At the HSE06 hybrid DFT level, As on Ge's site next to a vacancy of Ge in diamond-cubic Ge [Fd-3m] (net spin 1 μB at charge -2 and 0 μB at charge -3) (remark: less sure for a partly filled level) shows a ΔQ in the one-dimensional configuration coordinate diagram (-2/-3) of 1.60 amu^½ Å and a maximum atomic displacement between charge states -2 and -3 of 0.06 Å.
According to transition-state theory on r2SCAN+rVV10, the reaction Ta-O + CH3OH → Ta-OCH3 + H-O of one molecule with one Ta-O bond in glassy Ta2O5 (single typical site: bond length 2.03 Å, Ta under attack with 6 O neighbors, departing O with 3 Ta neighbors and angles to the bond of 130° and 135°) (remark: not checked against measurements; a learned potential made the glass; other bonds change too; the search is unsure in glasses with a metal; includes the molecule's move from another atom, where it may react more easily; the attacked bond doesn't fully break; no tunnelling or back reaction) has a log10(k/s⁻¹) at 400 °C, with the molecule already next to the bond of 1.4 and a log10(k/s⁻¹) at 900 °C, with the molecule already next to the bond of 6.4.
According to LDA on rescaled PBEsol geometries, the solute Co on the (111) surface of copper [Fm-3m, No. 225] (surface: vicinal (332) (unreconstructed), step: B (close-packed, triangular microfacet), terrace width: 11.7 Å, line density: 1 Co/7.6 Å of step, site: substitutional Co_Cu (top layer, mid-terrace)) has a magnetic moment on the Co atom of 1.1 μB.
According to r2SCAN+rVV10 on rev-vdW-DF2 geometries, an ordered monolayer of C6H6O (R-OH → RO* + H*, R = phenyl, H* on a surface anion) on clean anatase TiO2(101) surface (remark: not checked against measurements; a small difference, which magnifies errors) has an energy change per molecule added on taking the packing density from 2.58 to 3.45 per nm² (negative if energy is released) of -1.5 eV and an energy change per molecule added on taking the packing density from 3.45 to 5.17 per nm² (negative if energy is released) of -0.8 eV.